DFT results

With DFT (r2SCAN), we obtain for ZrCrB4 (space group Cmmm) (wavelength: 633, thickness: 10) a chroma of 4, a fraction of incident solar radiation absorbed by a flat surface of 44 %, a light transmittance τ_v of a layer of thickness 10 nm under daylight illumination of 25 %, a width of the hyperbolic energy window of 0.00 eV and a ΔR between polarizations at 633 nm of 13 points.
With r2SCAN+rVV10, we obtain for BaRh2P2 (space group I4/mmm) (wavelength: 633, thickness: 10) a chroma of 4, a fraction of incident solar radiation absorbed by a flat surface of 52 %, a light transmittance τ_v of a layer of thickness 10 nm under daylight illumination of 42 %, a width of the hyperbolic energy window of 0.00 eV and a ΔR between polarizations at 633 nm of 5 points.
With DFT (r2SCAN), we obtain for LiAcBi2Te (space group P4/nmm) (wavelength: 633, thickness: 10) a chroma of 23, a fraction of incident solar radiation absorbed by a flat surface of 40 %, a light transmittance τ_v of a layer of thickness 10 nm under daylight illumination of 64 %, a width of the hyperbolic energy window of 1.38 eV and a ΔR between polarizations at 633 nm of 39 points.
Calculations on ZrSiP (space group Pnma) (wavelength: 633, thickness: 10) with DFT (PBEsol) yield a chroma of 1, a fraction of incident solar radiation absorbed by a flat surface of 49 %, a light transmittance τ_v for a 10-nm-thick layer of 21 % and a width of the hyperbolic energy window of 0.00 eV.
With DFT (PBEsol), we obtain for ScMg6AlB4 (space group P-6m2) (wavelength: 532, thickness: 10) a chroma of 4, a fraction of incident solar radiation absorbed by a flat surface of 19 %, a light transmittance τ_v for a 10-nm-thick layer of 26 % and a width of the hyperbolic energy window of 0.00 eV.
Calculations on Ca6Tl5F2 (space group I4/mmm) (wavelength: 633, thickness: 10) with r2SCAN+rVV10 yield a chroma of 26, a fraction of incident solar radiation absorbed by a flat surface of 28 %, a light transmittance τ_v of a layer of thickness 10 nm under daylight illumination of 55 %, a width of the hyperbolic energy window of 0.53 eV and a ΔR between polarizations at 633 nm of 0 points.
Calculations on BaTh3P4 (space group Pm-3m) (wavelength: 633, thickness: 10) with DFT (PBEsol) yield a chroma of 2, a fraction of incident solar radiation absorbed by a flat surface of 62 %, a light transmittance τ_v of a layer of thickness 10 nm under daylight illumination of 44 %, a width of the hyperbolic energy window of 0.00 eV and a ΔR between polarizations at 633 nm of 0 points.
With DFT (PBEsol), we obtain for Ag2Te3Se (space group P-3m1) (wavelength: 633, thickness: 10) a chroma of 1, a fraction of incident solar radiation absorbed by a flat surface of 22 %, a light transmittance τ_v of a layer of thickness 10 nm under daylight illumination of 18 %, a width of the hyperbolic energy window of 0.00 eV, a ΔR between polarizations at 633 nm of 7 points and an average 400–700 nm optical absorption per particle volume for a small spherical nanoparticle in water of 12.0 μm² per μm³.
With DFT (r2SCAN), we obtain for Li2PtCd2 (space group R-3m) (wavelength: 633, thickness: 10) a chroma of 13, a fraction of incident solar radiation absorbed by a flat surface of 24 %, a light transmittance τ_v for a 10-nm-thick layer of 41 % and a width of the hyperbolic energy window of 0.00 eV.
With DFT (PBEsol), we obtain for LaCuSb2 (space group P4/nmm) (wavelength: 633, thickness: 10) a chroma of 4, a fraction of incident solar radiation absorbed by a flat surface of 45 %, a light transmittance τ_v for a 10-nm-thick layer of 22 % and a width of the hyperbolic energy window of 0.05 eV.
With DFT (r2SCAN), we obtain for ordered Na0.5Li0.5Pd (space group P-6m2) (wavelength: 633, thickness: 10) a chroma of 7, a fraction of incident solar radiation absorbed by a flat surface of 38 %, a light transmittance τ_v of a layer of thickness 10 nm under daylight illumination of 47 %, a width of the hyperbolic energy window of 0.75 eV and a ΔR between polarizations at 633 nm of 45 points.
With DFT (PBE), we obtain for Mg4Pt4Ga (space group I4/mmm) (wavelength: 633, thickness: 10) a chroma of 7, a fraction of incident solar radiation absorbed by a flat surface of 30 %, a light transmittance τ_v for a 10-nm-thick layer of 35 % and a width of the hyperbolic energy window of 0.00 eV.